{"formula": "SiGe", "sg": "Pmma, #51", "case": "periodic 4/4 multilayer", "xc": "r2SCAN", "density ρ [g cm⁻³]": 3.913, "average nearest-neighbor distance ⟨d_NN⟩ [Å]": 2.394, "a-axis length [Å]": 3.929, "length of lattice vector b [Å]": 3.926, "lattice parameter c [Å]": 11.08, "average distance d_avg from Ge to the 4 nearest atoms [Å]": 2.426}
{"formula": "FeCoNi2B4", "sg": "Pmm2, #25", "case": "periodic 1/1 multilayer", "xc": "PBE", "remark": "doubtful", "V/N [Å3/atom]": 8.0}
{"formula": "CdMg3Se2S2", "sg": "Cm, #8", "case": "periodic 1/1 multilayer", "xc": "PBEsol", "V/N [Å3/atom]": 24.8}
{"formula": "Ti2AlN", "sg": "P63/mmc", "experiment": "band gap 0 eV (MAX phase, a metal, no gap)", "xc": "r2SCAN", "calculated electronic band gap [eV]": 0.00}